Simulation summary

We ran DD-r2SCAN on B on C's site next to Mg on Si's site in 4H-SiC (space group P63mc) (on the quasi-cubic site of C and the quasi-cubic site of Si, net spin 1 μB at charge +2 and 2 μB at charge +1) (remark: it has rearranged away from the named sites; one charge is never the lowest (negative U); the same atoms are lower as another defect; such barriers missed their lab check, and real ones can be far lower) and found that its activation barrier for capture of an electron at charge +2, Marcus model is 1.10 eV and its Marcus hole-capture barrier, q = +1 is 0.70 eV.
We ran r2SCAN meta-GGA on the Mg_Si–P_Si center in low quartz (SiO2) (net spin 1 μB at charge 0 and 0 μB at charge -1) (remark: such barriers missed their lab check, and real ones can be far lower) and found that its Marcus hole-capture barrier, q = -1 is 0.25 eV.